Computed values

## Ti₅Co₂ (C2/c), under uniaxial strain of -1% in the [010] direction
DFT (r2SCAN) results
longest distance from Co to its first shell of neighbours: 2.928 Å